Computed values

## Cs3KSiS4 (P21), no spin
GGA-PBE results
formation enthalpy: -1.2 eV/atom